BiInO3 (Cm)
functional: hybrid DFT (HSE06)
mean distance between the indium site and the 5 closest atoms: 2.119 Å

SnSe2 (I-42d), -3% uniaxial strain along [110]
functional: DFT (PBEsol)
remark: doubtful: it relaxed to a cell whose proportions differ from the given one's by over 8%
calculated bandgap energy: 0.91 eV
measured: unstrained SnSe2 (CdI2 type (C6), P-3m1): band gap 1.0 eV (indirect)

ordered Y2In1.5Ga0.5Se (Pm)
functional: DFT (PBEsol)
vL (polycrystal): 4.368 km s⁻¹
aggregate shear-wave velocity VS: 2.474 km s⁻¹
ΘD (elastic): 284.0 K

Ba2CuLi (P4/mmm)
functional: rev-vdW-DF2
remark: doubtful: it includes the strain energy of another functional's geometry
E_form: 0.01 eV atom⁻¹

Pt2B (P4/mmm)
functional: r2SCAN+rVV10
E_form: -0.10 eV atom⁻¹

AuAg3 (P-6m2)
functional: DFT-LDA
E_form: -0.01 eV atom⁻¹

Sn2STeSe2 (Cm)
functional: AFQMC
cohesive energy: 3.207 eV atom⁻¹

Mg2NiO3 (Immm), -1.5% uniaxial strain along [100]
functional: hybrid DFT (HSE06)
lattice parameter a: 2.923 Å
lattice parameter b: 4.205 Å
lattice parameter c: 8.892 Å
volumetric mass density: 4.719 g/cm^3
mean nearest-neighbour distance: 2.078 Å
minimum distance from Mg to its nearest neighbors: 2.072 Å